{"compound": "In₂Al₄N₃As₃", "space_group": "P3m1", "system": "on the lattice of In2Al4N3P3", "method": "GGA-PBEsol", "lowest optical phonon at the zone centre (negative if imaginary) [cm⁻¹]": 26.65}
{"compound": "Mg₇Se₆Te", "space_group": "R3m", "method": "r²SCAN", "energy of formation [eV per atom]": -1.40}
{"compound": "In4P2AsSb", "space_group": "P3m1", "system": "-2% biaxial strain in the (0001) plane", "method": "vdW-DF2", "energy relative to the unstrained cell [meV/atom]": 7.303, "mean in-plane stress, positive in tension [GPa]": -1.860}
{"compound": "NaTlCdSe2", "space_group": "C2/m", "method": "GGA-PBEsol", "remark": "doubtful", "mean electronic relative permittivity": 7.998, "long-wavelength refractive index (mean over directions)": 2.828}
{"compound": "KCoS2", "space_group": "R3m", "method": "PET-OMat-S (machine-learned potential)", "elastic constant C44 [GPa]": 29.60, "Poisson's ratio (Hill average)": 0.261, "longitudinal speed of sound in a polycrystal [km/s]": 5.508, "transverse speed of sound in a polycrystal [km/s]": 3.134, "elastic Debye temperature [K]": 390.8}
{"compound": "Li2Sr2BrCl5", "space_group": "P1", "method": "MACE-MPA-0 (machine-learned potential)", "bulk modulus [GPa]": 7}
{"compound": "La₂PdCuZn₄", "space_group": "Amm2", "method": "r²SCAN", "lattice constant a [Å]": 7.241, "lattice constant b [Å]": 4.350, "lattice constant c [Å]": 9.889, "density [g/cm³]": 7.561, "mean distance to the nearest neighbour [Å]": 2.671}
{"compound": "Fe₃Co₂", "space_group": "Fmmm", "method": "LDA (VWN)", "density of states within about 0.4 eV of the Fermi level [states/eV per atom]": 1.067, "spin polarisation near the Fermi level [%]": -35.68, "largest spin moment on one atom [μB]": 2.495}